Calculated properties

The reaction O-Fe(C5H5)* + NH3 → O-Fe(NH2)* + CpH (co-reactant's ligand exchange; following O-H* + FeCp2 → O-Fe(C5H5)* + CpH; the grafted Fe is bonded to one O and one OH of the surface) on hydroxylated α-cristobalite SiO2(101) with 4.9 single silanols per nm² (1.63 nm² surface cell) was studied in r2SCAN+rVV10, where its Fe-N bond length of the newly formed bond in the product equals 1.90 Å.